crystal  symmetry  case  method  substitution energy [eV]
Mg2Si (magnesium silicide)  Fm-3m  W_Mg defect, site fraction 1/32  MACE-MPA-0 (machine-learned potential)  1.67